First-principles data

Sb8S3 (R-3m) / rev-vdW-DF2 / volume: 27.9 Å^3/atom
WZnAl2 (I4/mmm, No. 139) / DFT (r2SCAN) / volume: 14.6 Å^3/atom